Calculated properties

| Crystal | Space group | Functional | Result |
|---|---|---|---|
| BaYCuFeO5 | P4mm | r2SCAN+U | rms displacement along one axis at 0 K (Ba) 0.037 Å; rms displacement along one axis at 0 K (Y) 0.036 Å; rms displacement along one axis at 0 K (Cu) 0.039 Å; rms displacement along one axis at 0 K (Fe) 0.038 Å; rms displacement along one axis at 0 K (O) 0.058 Å |
| Pt2CuIn | P4/mmm | r2SCAN | rms displacement along one axis at 0 K (Pt) 0.031 Å; rms displacement along one axis at 0 K (Cu) 0.045 Å; rms displacement along one axis at 0 K (In) 0.034 Å |
| Ca2MgPd2 | Immm | r2SCAN | rms displacement along one axis at 0 K (Ca) 0.055 Å; rms displacement along one axis at 0 K (Mg) 0.060 Å; rms displacement along one axis at 0 K (Pd) 0.044 Å |
| LaCrAsO | P4/nmm | r2SCAN | rms displacement along one axis at 0 K (La) 0.033 Å; rms displacement along one axis at 0 K (Cr) 0.047 Å; rms displacement along one axis at 0 K (As) 0.044 Å; rms displacement along one axis at 0 K (O) 0.057 Å |